Simulation summary

Calculations on Ca2IrNi3P4 (P-4m2) with PET-OMat-S (machine-learned potential) yield a heat of formation of -0.8 eV/atom.
With PBEsol+DMFT, we obtain for Ti8CoZn3 (P4/mmm) (+1.5% shear strain between [110] and [001]) a calculated bandgap of 0.0 eV.
Calculations on Ga2InNAs2 (P3m1) with vdW-DF2 yield a heat of formation of 0.1 eV/atom.
With HSE12+SOC, we obtain for Ti2IrSi2 (P4/mbm) an electronic DOS in a window of about ±0.2 eV centered on the Fermi energy of 0.269 states/eV per atom.